Task: estimate the PET-MAD-S 1.6+D3(BJ) (machine-learned potential) result for HgZn$_{3}$S$_{3}$Te (R3m, no. 160).
Answer: elastic constant C44 18.87 GPa, Poisson's ratio (Hill average) 0.342, longitudinal speed of sound in a polycrystal 4.025 km/s, transverse speed of sound in a polycrystal 1.974 km/s and elastic Debye temperature 233.6 K

Q: What does HSE06 give for VNi$_{2}$Si$_{2}$ (I4/mmm, no. 139)?
A: The elastic constant C44 is 71.92 GPa and the largest spin moment on one atom is 1.349 μB.

Q: What does vdW-DF3-opt2 give for CaSn$_{2}$S$_{3}$ (I4/mmm, no. 139)?
A: The elastic constant C44 is 15.92 GPa, the Poisson's ratio (Hill average) is 0.275, the longitudinal speed of sound in a polycrystal is 4.793 km/s, the transverse speed of sound in a polycrystal is 2.672 km/s and the elastic Debye temperature is 307.4 K.

Task: estimate the EAM (force field) result for Ta$_{2}$PtTi$_{3}$ (R$\bar{3}$m, no. 166).
Answer: elastic constant C44 41.56 GPa, Poisson's ratio (Hill average) 0.362, longitudinal speed of sound in a polycrystal 4.435 km/s, transverse speed of sound in a polycrystal 2.062 km/s and elastic Debye temperature 264.5 K

Q: What does PET-OMat-S (machine-learned potential) give for IrCo$_{4}$ (R$\bar{3}$m, no. 166)?
A: The elastic constant C44 is 92.67 GPa, the Poisson's ratio (Hill average) is 0.269, the longitudinal speed of sound in a polycrystal is 5.467 km/s, the transverse speed of sound in a polycrystal is 3.072 km/s and the elastic Debye temperature is 445.6 K.

Task: estimate the LDA result for Al$_{2}$NP (P3m1, no. 156).
Answer: elastic constant C44 45.15 GPa, Poisson's ratio (Hill average) 0.301, Vickers hardness (empirical estimate) 8.439 GPa, longitudinal speed of sound in a polycrystal 8.383 km/s, transverse speed of sound in a polycrystal 4.471 km/s and elastic Debye temperature 607.2 K

Q: What does PET-OMat-S (machine-learned potential) give for TaCo$_{3}$Zn$_{2}$ (P4/mmm, no. 123)?
A: The elastic constant C44 is 84.90 GPa, the Poisson's ratio (Hill average) is 0.336, the longitudinal speed of sound in a polycrystal is 4.829 km/s, the transverse speed of sound in a polycrystal is 2.403 km/s and the elastic Debye temperature is 343.5 K.

Task: estimate the MACE-MPA-0 (machine-learned potential) result for ZnLa2 (P4/mmm).
Answer: elastic constant C44 27.24 GPa, Poisson's ratio (Hill average) 0.256, longitudinal speed of sound in a polycrystal 3.178 km/s, transverse speed of sound in a polycrystal 1.820 km/s and elastic Debye temperature 194.1 K

Q: What does PET-OMAD-S (machine-learned potential) give for ordered Cd$_{0.5}$Hg$_{0.5}$Se (I$\bar{4}$2d, no. 122)?
A: The elastic constant C44 is 21.81 GPa, the Poisson's ratio (Hill average) is 0.369, the longitudinal speed of sound in a polycrystal is 3.193 km/s, the transverse speed of sound in a polycrystal is 1.453 km/s and the elastic Debye temperature is 159.7 K.

Q: What does MACE-MPA-0 (machine-learned potential) give for Ta$_{3}$MoZn$_{2}$C$_{2}$ (P3m1, no. 156)?
A: The elastic constant C44 is 104.1 GPa, the Poisson's ratio (Hill average) is 0.284, the longitudinal speed of sound in a polycrystal is 5.147 km/s, the transverse speed of sound in a polycrystal is 2.826 km/s and the elastic Debye temperature is 387.2 K.

Q: What does LDA give for Al$_{4}$NAs$_{2}$P (R3m, no. 160)?
A: The elastic constant C44 is 38.48 GPa, the Poisson's ratio (Hill average) is 0.321, the Vickers hardness (empirical estimate) is 5.503 GPa, the longitudinal speed of sound in a polycrystal is 6.365 km/s, the transverse speed of sound in a polycrystal is 3.271 km/s and the elastic Debye temperature is 412.7 K.

Task: estimate the SevenNet-l3i5 (machine-learned potential) result for Mn$_{2}$Nb$_{5}$ (R$\bar{3}$m, no. 166).
Answer: elastic constant C44 18.55 GPa, Poisson's ratio (Hill average) 0.429, longitudinal speed of sound in a polycrystal 5.106 km/s, transverse speed of sound in a polycrystal 1.797 km/s and elastic Debye temperature 240.6 K

Q: What does PET-OMAD-S (machine-learned potential) give for Ca$_{2}$Rh$_{3}$As (R$\bar{3}$m, no. 166)?
A: The elastic constant C44 is 35.03 GPa, the Poisson's ratio (Hill average) is 0.322, the longitudinal speed of sound in a polycrystal is 5.018 km/s, the transverse speed of sound in a polycrystal is 2.570 km/s and the elastic Debye temperature is 332.4 K.

Q: What does PET-MAD-S 1.6 (machine-learned potential) give for MgCdSi$_{2}$As$_{4}$ (I$\bar{4}$, no. 82)?
A: The elastic constant C44 is 45.16 GPa, the Poisson's ratio (Hill average) is 0.276, the longitudinal speed of sound in a polycrystal is 4.934 km/s, the transverse speed of sound in a polycrystal is 2.744 km/s and the elastic Debye temperature is 316.8 K.

Task: estimate the PBEsol result for LiClF$_{6}$ (R$\bar{3}$, no. 148) (remark: doubtful: it relaxed to a cell whose proportions differ from the given one's by over 8%).
Answer: elastic constant C44 4.53 GPa, Poisson's ratio (Hill average) 0.253, longitudinal speed of sound in a polycrystal 2.496 km/s, transverse speed of sound in a polycrystal 1.436 km/s and elastic Debye temperature 196.2 K

Q: What does PET-OMAD-S (machine-learned potential) give for Zn2InPN4 (I-4)?
A: The elastic constant C44 is 102.5 GPa, the Poisson's ratio (Hill average) is 0.309, the longitudinal speed of sound in a polycrystal is 6.696 km/s, the transverse speed of sound in a polycrystal is 3.519 km/s and the elastic Debye temperature is 518.8 K.

Task: estimate the PET-OMAD-S (machine-learned potential) result for Al$_{4}$PAs$_{2}$Sb (R3m, no. 160).
Answer: elastic constant C44 29.78 GPa, Poisson's ratio (Hill average) 0.286, Vickers hardness (empirical estimate) 4.859 GPa, longitudinal speed of sound in a polycrystal 5.463 km/s, transverse speed of sound in a polycrystal 2.988 km/s and elastic Debye temperature 345.6 K

Q: What does PET-OMAD-S (machine-learned potential) give for ScAlN2 (R-3m)?
A: The elastic constant C44 is 146.4 GPa, the Poisson's ratio (Hill average) is 0.208, the longitudinal speed of sound in a polycrystal is 10.13 km/s, the transverse speed of sound in a polycrystal is 6.154 km/s and the elastic Debye temperature is 948.5 K.

Task: estimate the PET-OMAD-S+D3(BJ) (machine-learned potential) result for Ga$_{2}$SiS (I$\bar{4}$2d, no. 122).
Answer: elastic constant C44 43.03 GPa, Poisson's ratio (Hill average) 0.290, longitudinal speed of sound in a polycrystal 5.300 km/s, transverse speed of sound in a polycrystal 2.884 km/s and elastic Debye temperature 349.0 K

Q: What does SevenNet-l3i5 (machine-learned potential) give for HfAuAl (P6$_{3}$/mmc, no. 194)?
A: The elastic constant C44 is 46.30 GPa, the Poisson's ratio (Hill average) is 0.374, the longitudinal speed of sound in a polycrystal is 4.059 km/s, the transverse speed of sound in a polycrystal is 1.820 km/s and the elastic Debye temperature is 232.5 K.

Task: estimate the PET-MAD-S 1.6 (machine-learned potential) result for HfMoN (P4/nmm, no. 129).
Answer: elastic constant C44 144.6 GPa, Poisson's ratio (Hill average) 0.230, longitudinal speed of sound in a polycrystal 6.034 km/s, transverse speed of sound in a polycrystal 3.572 km/s and elastic Debye temperature 499.1 K

Task: estimate the PET-OMat-S (machine-learned potential) result for TaWMo$_{2}$C$_{4}$ (P3m1, no. 156).
Answer: elastic constant C44 196.2 GPa, Poisson's ratio (Hill average) 0.237, longitudinal speed of sound in a polycrystal 7.289 km/s, transverse speed of sound in a polycrystal 4.277 km/s and elastic Debye temperature 640.2 K

Task: estimate the PET-OMat-S (machine-learned potential) result for RuIr$_{2}$CuAl$_{4}$ (P4mm, no. 99).
Answer: elastic constant C44 112.7 GPa, Poisson's ratio (Hill average) 0.286, longitudinal speed of sound in a polycrystal 5.562 km/s, transverse speed of sound in a polycrystal 3.047 km/s and elastic Debye temperature 424.4 K

Task: estimate the PBEsol result for In$_{6}$AlAs$_{6}$Sb (R3m, no. 160).
Answer: elastic constant C44 23.41 GPa, Poisson's ratio (Hill average) 0.296, Vickers hardness (empirical estimate) 3.918 GPa, longitudinal speed of sound in a polycrystal 4.071 km/s, transverse speed of sound in a polycrystal 2.193 km/s and elastic Debye temperature 239.2 K